Computed values

Si(110), with one H on each top Si atom, after replacing 0.8 H per nm² by I (1.25 nm² cell) was studied in r2SCAN+rVV10 (remark: this method missed its lab check on level shifts), where its Ev of the slab's upper half relative to E_vac equals -4.99 eV and its local LUMO energy in the slab's upper half (vacuum level as zero) equals -3.76 eV.

bare m-ZrO2(001) + 2.8 HCl(ads)/nm² in a rearranged geometry (cell area 1.07 nm²) was studied in HSE06//r2SCAN+rVV10 (remark: a rebuilt layer, which a real surface needn't reach), where its Ev of the slab's upper half relative to E_vac equals -8.57 eV and its local LUMO energy in the slab's upper half (vacuum level as zero) equals -3.10 eV.